Calculations on the gas-phase dissociation ZnH(NHtBu)⁻ → ZnH⁻ + NHtBu with ωB97M-V//ωB97X-D3(BJ) (remark: not checked against measurements; the ion is at best metastable) yield a dissociation energy at 0 K of 2.21 eV.

Calculations on gaseous Fe(PF3) (name: (trifluorophosphine)iron) with ωB97M-V//ωB97X-D3(BJ) (remark: a ground state's spin is unsure) yield a Fe 4s character of the orbital vacated on vertical ionization of 74 %, a P 3s character of the orbital vacated on vertical ionization of 11 %, a proportion of the orbital vacated on vertical ionisation lying outside the occupied shells of the free atoms of 10 % and a r.m.s. radius of the orbital that loses an electron on vertical ionisation of 1.8 angstrom.

Calculations on the wet-etch step in which aqueous HF cleaves the Si-H bond of SiGe (modeled as the cluster SiH(GeH<sub>3</sub>)F-H) (microsolvated by 3 extra waters, 1 mol/L etchant, associative route) with r2SCAN-D4/SMD//B3LYP-D4 (remark: this method missed its lab check) yield a Gibbs free energy of the reactant complex relative to the separated reactants at 25 °C of 29.0 kJ mol⁻¹, a Gibbs energy of activation Δ‡G for TS1 measured from the isolated reactants (formation of the Si-F bond, 25 °C) of 28.0 kJ mol⁻¹, a ΔG(INT) vs. separated reactants (adduct, 25 °C) of 25.2 kJ mol⁻¹, a Gibbs energy change from the separated reactants to transition state 2 (Si–H bond scission accompanied by hydrogen transfer) at 25 °C of 45.0 kJ mol⁻¹ and a Gibbs free energy of the product complex relative to the separated reactants at 25 °C of -66.4 kJ mol⁻¹.

Calculations on the aqueous cleavage of the Si-C bond of Si(OH)F2-CH3 (a cluster model of a low-k organosilicate) by HF (3 further explicit waters, etchant at 1 mol/L, associative path) with B3LYP-D4/C-PCM (remark: this method missed its lab check) yield a Gibbs free energy rise ΔG (25 °C, between the two barrier-defining points of ωB97M-V) of 160.7 kJ mol⁻¹.

Calculations on WBr5 adsorbed on W(110) with optB88-vdW//rev-vdW-DF2 (remark: the same calculation in rev-vdW-DF2 missed its lab check on binding energies; some starts fell apart, so it may be short-lived) yield an adsorption free energy in the harmonic approximation at 200 °C and 10 Pa of -4.48 eV, an adsorption free energy in the harmonic approximation at 300 °C and 10 Pa of -4.19 eV and an adsorption free energy in the harmonic approximation at 400 °C and 10 Pa of -3.90 eV.

Calculations on a shorted capacitor of polar (Pca21) Hf0.5Zr0.5O2 (001) between Pt(111) electrodes (8 cation planes thick, ordered alloy, fcc Pt strained to fit the film, abrupt single-domain model, polarization counted from cubic fluorite, polarized from bottom to top, with one O moved from the film's outermost layer into the electrode at the top interface, one per 53 Å², neutral cell, planes counted from the interface that the polarization points away from) with r2SCAN+rVV10 (remark: not checked against measurements; the electrode is strained by up to 5.7%) yield a mean Bader charge per cation in cation plane 1 of 2.62 e, a mean Bader charge per cation in cation plane 2 of 2.67 e, a mean Bader charge per cation in cation plane 3 of 2.67 e, a mean Bader charge per cation in cation plane 4 of 2.67 e, a mean Bader charge per cation in cation plane 5 of 2.67 e and a mean Bader charge per cation in cation plane 6 of 2.68 e.

Calculations on HfOsSi in P-62m (crystal structure from r2SCAN) with r2SCAN meta-GGA yield a v<sub>F</sub> (Fermi-surface average) of 5.67 ×10⁵ m/s.

With r2SCAN+rVV10, we obtain for Be-doped wurtzite ZnO with Be on 16.7% of cation sites (zero stress, one Zn<sub>40</sub>Be<sub>8</sub>O<sub>48</sub> special quasirandom structure (SQS)) (remark: not checked against measurements) a static k value perpendicular to the c-axis at fixed strain of 8.58 and a static dielectric tensor component ε<sub>33</sub> at fixed strain of 9.43.